Computed values

1. RbLa7Sb4Te4 (space group R-3m): r2SCAN+rVV10 magnetic moment 0.00 μ_B/atom